With rVV10, we obtain for monoclinic GeBiGaTe₄ (C2/m) a formation energy of -0.1 eV per atom. With DFT (r2SCAN), we obtain for zinc at the nickel position (Zn_Ni) in orthorhombic YNiIn₂ (Cmcm) (site fraction 1/8) a lattice constant a of 4.358 Å, a lattice constant b of 10.50 Å, a lattice constant c of 7.264 Å, a mean distance from the doped site to its 9 nearest neighbours of 2.909 Å and a change in volume per atom of 0.908 %. With DD-r²SCANH, we obtain for a neutral Br-on-Pd antisite in K5PdO2Br (P4/mmm) (36-atom cell) a calculated widest gap near the Fermi level of 1.733 eV, a calculated gap between filled and empty levels of 0.000 eV, a net spin moment of the cell of 1 μB and a largest spin moment on one atom of 0.027 μB. Calculations on a (001) slab of cubic Ir₄InSe₈ (F-43m) (film 5.3 angstroms in thickness) with DFT (r2SCAN) yield a mean distance to the nearest neighbour of 2.448 Å, a distance between the film's outermost nuclei of 3.215 Å and a shortest distance between two atoms of 2.389 Å. With WC, we obtain for a (001) slab of triclinic Pd₇Cu₄In (P-1) (film 19.8 angstroms in thickness) a density of states within about 0.2 eV of the Fermi level of 0.481 states/eV per atom. Calculations on Lu substituting for Y in YRhSb (F-43m) (1 in 8) with DFT (r2SCAN) yield a substitution energy of 0.1 eV. Calculations on a (010) slab of orthorhombic NiV₂O₆ (Amm2) (film 8.0 angstroms in thickness) with r²SCAN+rVV10 yield a largest spin moment on one atom of 1.648 μB. Calculations on iridium at the cobalt position (Ir_Co) in C15 TiCo₂ (site fraction 1/16) with DFT (r2SCAN) yield a substitution energy of -0.8 eV. Calculations on a neutral Ge vacancy (4-fold site) in La2Pd4InGe3 (P-4m2) (30-atom cell, from the pure elements) with r²SCAN+SOC (remark: doubtful: it includes the strain energy of another functional's geometry) yield a formation energy of 1.8 eV. Calculations on a (100) slab of tetragonal MgSc₂Au₂ (P4/mbm) (film 19.1 angstroms in thickness) with DFT (r2SCAN) yield a work function of 3.6 eV. With OFR2, we obtain for a (001) slab of monoclinic LaCoC (P2₁/c) (film 11.1 angstroms in thickness) a density of states within about 0.2 eV of the Fermi level of 0.700 states/eV per atom. With SevenNet-l3i5 (machine-learned potential), we obtain for monoclinic IrBi₂O₆ (Pc) a shear modulus (Hill average) of 44.29 GPa, a Young's modulus (Hill average) of 109.3 GPa and a Poisson's ratio (Hill average) of 0.233. Calculations on germanium at the scandium position (Ge_Sc) in rock-salt ScS (site fraction 1/16) with DFT-LDA yield a density of states within about 0.4 eV of the Fermi level of 0.509 states/eV per atom. With DFT (PBEsol), we obtain for a (110)-oriented film of WCu₄Al₃ (~8 Å thick, outermost Al replaced by Ir) a mean distance to the nearest neighbour of 2.505 Å, a height between the outermost atoms of 6.422 Å and a distance from a replaced site to the nearest atom of the rest of the film of 2.517 Å. With r²SCAN+D3(BJ), we obtain for a freestanding sheet of monoclinic Hf₃SnS₈ (P2/m) (2 ML) a mean electron effective mass of 0.33 electron masses. With DFT (r2SCAN), we obtain for Cu2CdGeSe2S2 (Fmm2) a formation energy of -0.5 eV per atom. Calculations on a (11-20) slab of rhombohedral YSc₂Pd₄Zn (R-3m) (film 6.8 angstroms in thickness) with hybrid DFT (HSE06) yield a work function of 3.6 eV. Calculations on a (101) slab of tetragonal Sr₂Cu (I4/mcm) (film 7.7 angstroms in thickness) with r²SCAN+SOC yield a work function of 2.5 eV. With hybrid DFT (HSE06), we obtain for the neutral hydrogen interstitial (Hᵢ) in alpha-SrGeP₂O₈ (48-atom host supercell) a calculated widest gap near the Fermi level of 3.140 eV, a calculated gap between filled and empty levels of 1.886 eV, a net spin moment of the cell of 1 μB and a largest spin moment on one atom of 0.251 μB. Calculations on trigonal Cu₄Ga₃AlO₈ (P-3m1) with DFT (r2SCAN) yield a lattice constant a of 2.935 Å and a lattice constant c of 22.81 Å. With hybrid DFT (HSE06), we obtain for a (100) slab of tetragonal CdHg₂Te₃ (I-4m2) (film 6.9 angstroms in thickness) an ionization potential of 5.4 eV. With DFT (r2SCAN), we obtain for W substituting for Nb in NbCoAl (I4mm) (1 in 9) a lattice constant a of 2.891 Å, a lattice constant c of 10.12 Å, a mean distance from the doped site to its 14 nearest neighbours of 2.840 Å and a change in volume per atom of -0.808 %. With DFT-LDA, we obtain for trigonal ordered SnS₀.₅Se₁.₅ (P3m1) a calculated widest gap near the Fermi level of 0.488 eV and a calculated gap between filled and empty levels of 0.488 eV. Calculations on hexagonal WCoGe (P-62m) with r²SCAN+rVV10 yield a density of states within about 0.2 eV of the Fermi level of 0.517 states/eV per atom, a spin polarisation near the Fermi level of -16.11 % and a largest spin moment on one atom of 1.159 μB. With r²SCAN+D3(BJ), we obtain for Bi substituting for Pt in TiPtTe4 (P-3m1) (1 in 4) a density of states within about 0.4 eV of the Fermi level of 0.477 states/eV per atom. With DFT (PBEsol), we obtain for a neutral selenium-on-tellurium antisite (Se_Te) in a sheet of ordered ZrSe₁.₅Te₀.₅ (36-atom host supercell) a work function of 5.1 eV. Calculations on the (110) surface of Mn2Sn3O8 (C2/m) (10.5 Å film) with hybrid DFT (HSE06) yield an electron affinity of 4.7 eV. Calculations on manganese at the magnesium position (Mn_Mg) (site 2 of 2) in beta-MgMoO₄ (C2/m) (site fraction 1/8) with DFT (PBEsol) yield a net spin moment of the cell of 5 μB and a largest spin moment on one atom of 4.054 μB. With hybrid DFT (HSE06), we obtain for cadmium at the gallium position (Cd_Ga) in orthorhombic ScZnGaO₄ (Imma) (site fraction 1/4) a calculated widest gap near the Fermi level of 2.937 eV, a net spin moment of the cell of 1 μB and a largest spin moment on one atom of 0.169 μB. With GAM, we obtain for orthorhombic ordered CdS₀.₄Te₀.₆ (Imm2) (remark: doubtful: it includes the strain energy of another functional's geometry) a formation energy of -0.4 eV per atom. With mBEEF, we obtain for tetragonal ScZrTe (P4/nmm) (remark: doubtful: it includes the strain energy of another functional's geometry) a formation energy of -0.8 eV per atom. Calculations on a freestanding sheet of monoclinic CaTlI₃ (P2₁/m) (2 ML) with r²SCAN+rVV10 yield a mean distance to the nearest neighbour of 3.162 Å, a height between the outermost atoms of 11.26 Å and a mean spacing of the layers of 7.054 Å.